Tm2PdSi3 (P6/mmm) by r²SCAN => mean screening shift of Pd 3d5/2 0.77 eV